DFT results

| crystal | symmetry | case | method | remark | result |
|---|---|---|---|---|---|
| orthorhombic Mg2Ge | Pnma | biaxial ε∥ = -1.6%, (001) plane | AM05 | - | electronic density of states near the Fermi level (within about 0.4 eV) 0.229 states/eV per atom |
| tetragonal BaAl2HfO6 | P4/mmm | - | HSE | - | calculated bandgap energy 3.5 eV |
| SrFe2O4 | Imma | - | rigid-ion Morse (force field) | doubtful: it relaxed to a cell whose proportions differ from the given one's by over 8% | bulk modulus B 145 GPa |
| Hf2N2O | C2/m | +2% biaxial strain in the (001) plane | HSE06@PBE | - | calculated bandgap energy 3.2 eV |
| tetragonal Co3Bi | I4/mmm | - | PET-OMat-S (machine-learned potential) | - | formation energy from the elements 0.4 eV per atom |
| MgScTi4Ni6 | I4/mmm | -2.4% uniaxial strain along [110] | WC | - | electronic density of states near the Fermi level (within about 0.4 eV) 1.035 states/eV per atom |
| orthorhombic Cr2OTeCl2 | Pmmn | at 1 GPa | rVV10 | - | calculated bandgap energy 0.0 eV |
| tetragonal TaCo | P4/nmm | - | r²SCAN | - | density ρ 14.12 g/cm3; mean nearest-neighbor separation 2.517 Å; lattice parameter a 3.142 Å; c 5.716 Å; average Co-site bond length (14 nearest neighbors) 2.787 Å |